Simulation summary

[DFT-r2SCAN] CaHgO2 (R-3m), (11-20) surface plane, film thickness 3.6 Å: electron affinity = 2.33 eV
[r2SCAN+D3(BJ)+SOC] VMo (P4/nmm), (101) surface, 10.9 Å film (remark: doubtful: it includes the strain energy of another functional's geometry): E_surf = 3.63 J m-2
[DFT-r2SCAN] Sc2SiO5 (I41/amd): E_form = -3.54 eV atom⁻¹
[DFT-PBEsol] MoIrAl (Imma), (001) surface plane, film thickness 11.2 Å: vacuum work function = 5.04 eV
[MACE-MPA-0 (machine-learned potential)] Zr3Pd2In (P4/mmm): E_form = -0.51 eV atom⁻¹
[r2SCAN+D3(BJ)] Hf2S2SeTe (Pm), In-on-Hf substitution (InHf) (next to 2 S, 2 Se and 2 Te), site fraction 1/8: a = 6.430 Å, lattice constant b = 3.671 Å, unit-cell parameter c = 6.541 Å, average nearest-neighbor distance at the 6-coordinate dopant site = 2.781 Å, relative change in volume per atom = 1.116 %
[HSEsol] Ti6Al7 (R-3m): D(E) averaged from about 0.4 eV below to about 0.4 eV above EF = 0.378 states/eV per atom
[DFT-PBEsol] LaNi2Ga (P63/mmc): volume per atom = 17.7 A^3/atom
[PET-MAD-S 1.6 (machine-learned potential)] V7Ge (I4/mmm), (100) surface plane, film thickness 6.3 Å: E_surf = 2.57 J m-2
[DFT-r2SCAN] WPtCu (P4/nmm): E_form = -0.16 eV atom⁻¹
[DFT-r2SCAN] Ti2Co2Al (P4/mbm), (100) surface plane, film thickness 13.5 Å: vacuum work function = 3.71 eV
[DFT-PBEsol] SrAu2Al2, (100) surface slab, slab thickness of about 9 Å, indexed in the ordered cell, Al atoms nearest the surface replaced with In: average nearest-neighbor distance = 2.729 Å, separation of the outermost nuclei along the surface normal = 7.283 Å, minimum distance d_min from a substitution site to any atom in the rest of the slab = 2.728 Å
[DFT-HSE06] Pb6SnS7 (R-3), Bi substituting for S (next to 6 Pb), 1 in 28: computed gap between the highest occupied and lowest unoccupied levels = 0.000 eV
[DFT-r2SCAN] ScZnIn (P31m), Mg-on-Zn substitution (MgZn) (next to 3 In and 6 Sc), site fraction 1/9: D(E) averaged from about 0.4 eV below to about 0.4 eV above EF = 0.596 states/eV per atom
[r2SCAN+D3(BJ)] BSeS (P-1), neutral Li at an interstitial site (Li_i), periodic cell with 36 atoms: total spin magnetic moment of the cell = 1 μB, highest spin moment of any atom = 0.206 μB
[TM] Y2RuFeSi2 (P-4m2), Ge-on-Si substitution (GeSi), site fraction 1/8 (remark: doubtful: it includes the strain energy of another functional's geometry): substitutional energy = 0.34 eV
[DFT-HSE06] TiRh5 (Cmmm), (100) surface plane, film thickness 3.8 Å: vacuum work function = 4.67 eV
[DFT-HSE06] VZn2Ga (P4/mmm), neutral Zn antisite on the Ga site (Zn_Ga), 32-atom host supercell, chemical potentials taken from the elemental phases (remark: doubtful: it includes the strain energy of another functional's geometry): energy of formation = 0.34 eV
[r2SCAN+rVV10] Mg6CoSn2 (P-62m), Au substituting for Mg (13-fold site), 1 in 18: substitutional energy = -0.11 eV
[DFT-PBEsol] HfTaSi (P4/nmm): volume per atom = 17.4 A^3/atom
[rMS-RPBEl] V2CdCl6 (C2/m) (remark: not the ground state): computed largest spacing between adjacent energy levels near the Fermi level = 1.858 eV, computed gap between the highest occupied and lowest unoccupied levels = 1.858 eV
[SOGGA] Fe2Zr3Si4 (C2/m), Ti-on-Zr substitution (TiZr) (13-fold site), site fraction 1/9: D(E) averaged from about 0.4 eV below to about 0.4 eV above EF = 0.580 states/eV per atom
[DFT (LDA)] ScRh2CoB (P4/mmm), Ni-on-Rh substitution (NiRh), site fraction 1/12 (remark: doubtful: it includes the strain energy of another functional's geometry): substitutional energy = 0.32 eV
[HISS] Li2MnTeO6 (C2): effective mass of electrons = 2.18 m₀
[DFT-PBEsol] Si2CGe (C2/m), (010) surface plane, film thickness 8.8 Å: average nearest-neighbor distance = 1.934 Å, geometric slab thickness excluding atomic radii = 8.294 Å, separation of the closest pair of atoms = 1.363 Å
[vdW-DF] VNbO4 (C2/m), (110) surface plane, film thickness 11.0 Å (remark: doubtful: it includes the strain energy of another functional's geometry): E_surf = 0.78 J m-2
[MGGAC] TiTaMoRh (F-43m), (110) surface plane, film thickness 8.8 Å: vacuum work function = 4.70 eV
[DFT-r2SCAN] W3MoGe4Si4 (P4mm), neutral Ge vacancy (next to 1 Ge, 4 Si and 5 W), 48-atom cell, from the pure elements: energy of formation = 1.72 eV
[r2SCAN+rVV10] KLiCrO4 (I-4), (100) surface, 13.8 Å film: computed smallest valence-to-conduction band gap at the same k-point = 3.237 eV
[DFT (LDA)] Sc2Pd5Al (Pbam): D(E) averaged from about 0.4 eV below to about 0.4 eV above EF = 0.544 states/eV per atom
[DFT-HSE06] Sr2IrO3 (Immm), (100) surface plane, film thickness 5.5 Å: computed band gap = 0.00 eV
[DFT (LDA)] TaWS3Se (Pm), sheet, 3 layers (remark: doubtful): vacuum work function = 5.83 eV